Calculated properties

Task: estimate the r²SCAN+rVV10 result for the reaction HfCl4 → HfCl3* + Cl* at a full inhibitor layer of bis(dimethylamino)dimethylsilane (bound by SiMe2(NMe2)2 → SiC4H12N* + C2H6N*; 1.3 per nm²) on bare W(110) surface (1.48 nm² cell) (remark: the inhibitors move aside, over an unknown barrier).
Answer: reacting Hf-Cl distance at the transition state 2.98 Å and reacting Cl-W distance at the transition state 2.86 Å